compound; space group; system; theory; remark; shortest fluorine-platinum distance [angstrom]; d(F–nearest ideal Pt site) [angstrom]
platinum; Fm-3m, #225; interstitial fluorine atom, energetically preferred site, F with 4 neighboring Pt; r2SCAN; run without spin, though r2SCAN would give the crystal moments; 2.09; 1.71